First-principles data

Calculations on full-Heusler SnCo2Mn with DFT (LDA) yield an orbital moment of the most magnetic element of 0.027 μB. With rVV10, we obtain for Al4CuNi in C2/m, monoclinic (remark: doubtful: it includes the strain energy of another functional's geometry) an energy of formation of -0.21 eV/atom. Calculations on RhV in Cmmm, orthorhombic (-0.75% [010] uniaxial strain) with revTPSS yield a calculated band gap of 0.00 eV. Calculations on Sn4AtI7 in Cm, monoclinic with DFT (r2SCAN) yield a mean electron mass of 0.32 m_e. With DFT (r2SCAN), we obtain for Mg7CdSi4 in P-43m (+2.25% shear strain between [110] and [001]) a mean distance to the nearest neighbour of 2.716 Å, a shortest distance from Si to its first shell of neighbours of 2.696 Å and a longest distance from Si to its first shell of neighbours of 2.793 Å. With DFT (LDA), we obtain for CdHg2ZnS4 in P3m1 a volume of 22.8 Å³/atom. Calculations on ZnPtPdTe6 in P312, trigonal with DFT (PBEsol) yield a density of states within about 0.2 eV of the Fermi level of 0.470 states/eV per atom. With SevenNet-l3i5 (machine-learned potential), we obtain for Fe2Mo3 in P4/mmm, tetragonal a lowest optical phonon at the zone centre (negative if imaginary) of 58.04 cm⁻¹. With hybrid DFT (HSE06), we obtain for In2Cu9Ge in I4/mmm, tetragonal (ordered, space group I4/mmm, 67% unlike pairs) (remark: doubtful: it includes the strain energy of another functional's geometry) an energy of formation of -0.01 eV/atom. With r2SCAN+rVV10, we obtain for Sc4GaC2Bi in P-6m2, hexagonal a volume of 17.8 Å³/atom. Calculations on ordered CdSe0.25Te0.75 in P3m1, trigonal with DFT (r2SCAN) yield a shear modulus (Hill average) of 13.90 GPa, a Young's modulus (Hill average) of 37.58 GPa, an elastic constant C11 of 61.71 GPa, an elastic constant C12 of 35.08 GPa and an elastic constant C13 of 28.83 GPa. With r2SCAN+rVV10, we obtain for IrPbTe4 in P2/m a density of states within about 0.2 eV of the Fermi level of 0.418 states/eV per atom, a shear modulus (Hill average) of 29.23 GPa, a Young's modulus (Hill average) of 75.06 GPa, a Poisson's ratio (Hill average) of 0.284, a longitudinal speed of sound in a polycrystal of 3.269 km/s and a transverse speed of sound in a polycrystal of 1.796 km/s. Calculations on CrSn2 in P6222 (-1.5% biaxial strain in the (0001) plane) with DFT (r2SCAN) yield a density of states within about 0.2 eV of the Fermi level of 0.579 states/eV per atom, a spin polarisation near the Fermi level of -8.86 % and a largest spin moment on one atom of 3.901 μB. Calculations on HfNaPO5 in C2/c, monoclinic with B1WC yield a calculated band gap of 6.21 eV. Calculations on Cd6S5Te in R3, rhombohedral with hybrid DFT (HSE06) yield a volume of 27.0 Å³/atom. With r2SCAN+rVV10, we obtain for CuNi2Te6 in C2/m, monoclinic a volume of 22.7 Å³/atom. With DFT (r2SCAN), we obtain for CdFe2Mn in P4/mmm, tetragonal a lowest optical phonon at the zone centre (negative if imaginary) of 126.9 cm⁻¹. With DFT (r2SCAN), we obtain for antiperovskite SnSr3O ((001) in-plane biaxial strain of -1%) a volume of 27.0 Å³/atom. Experimentally, TiB (Pnma) has a formation enthalpy of -0.829 eV/atom (298 K). Calculations on TiB (titanium monoboride) in I4_1/amd, tetragonal with AM05 (remark: doubtful: it includes the strain energy of another functional's geometry) yield an energy of formation of -0.86 eV/atom. With vdW-DF, we obtain for Pb2Ir3Co3Ca4 in R-3m, rhombohedral ((0001) in-plane biaxial strain of +2%) a net moment of 0.31 μB/atom. Calculations on Mn6Pt2Fe in C2/m, monoclinic with MACE-MPA-0 (machine-learned potential) (remark: not the ground state) yield a shear modulus (Hill average) of 68.51 GPa, a Young's modulus (Hill average) of 171.3 GPa, a Poisson's ratio (Hill average) of 0.250, a longitudinal speed of sound in a polycrystal of 4.281 km/s, a transverse speed of sound in a polycrystal of 2.472 km/s and an elastic Debye temperature of 349.6 K. With WC, we obtain for ordered HfCuGe0.5Si0.5Sb in P-4m2, tetragonal a volume of 18.1 Å³/atom. Calculations on AgRu4Ir in P3m1, trigonal (in the unit cell of IrCo4Ag) with DFT (PBEsol) yield an elastic constant C33 of 917.0 GPa, an elastic constant C44 of 155.0 GPa, a Poisson's ratio (Hill average) of 0.320, a longitudinal speed of sound in a polycrystal of 7.210 km/s, a transverse speed of sound in a polycrystal of 3.709 km/s and an elastic Debye temperature of 535.8 K. Calculations on Ru2ScZr2Mg in P4mm, tetragonal with v2-sregTM yield a density of states within about 0.4 eV of the Fermi level of 0.650 states/eV per atom.